Simulation summary

| crystal | symmetry | method | G$_H$ [GPa] | aggregate Young's modulus Y (VRH) [GPa] | ν$_{VRH}$ | speed of sound (longitudinal, polycrystalline) [km s⁻¹] | polycrystalline shear wave velocity [km s⁻¹] | θ$_D$^el [K] |
|---|---|---|---|---|---|---|---|---|
| Zr3VTa6Si8 | P1 | MACE-MPA-0 (machine-learned potential) | 99.27 | 252.0 | 0.269 | 5.861 | 3.293 | 428.7 |
| Hg$_3$Mg$_2$S$_4$Se | Imm2 | PET-OMAD-S (machine-learned potential) | 14.94 | 41.10 | 0.376 | 3.617 | 1.612 | 185.8 |